DFT results

Within GW (G₀W₀@r²SCAN), a (110)-oriented Al2GeS surface [I-42d, #122] (7.9-Å-thick slab) is found to have a calculated band gap of 1.85 eV.

A 2D sheet of H3CdSI3 [P1, #1] (1L) was studied in r²SCAN+D3(BJ), where its calculated band gap equals 3.40 eV.

Fe7GaAl4 [P-3m1, #164] was studied in HSE06 hybrid DFT, where its calculated band gap equals 0.00 eV.

Within PBEsol+DMFT, Ru3Pt5Al8 [Pm-3m, #221] is found to have a calculated band gap of 0.00 eV.

a (110)-oriented Sc2NiGa surface [P4/mmm, #123] (9.1-Å-thick slab) was studied in HISS, where its calculated band gap equals 0.00 eV.

Within r2SCAN meta-GGA, Cs4TeSSe4 [Cm, #8] is found to have a calculated band gap of 1.19 eV.

Within r²SCAN+SOC, InGaBSb3 [Imm2, #44] is found to have a calculated band gap of 0.00 eV.

Within HSE12s, a (010)-oriented HfNb2Sn surface [P2_1/m, #11] (5.4-Å-thick slab) is found to have a calculated band gap of 0.00 eV.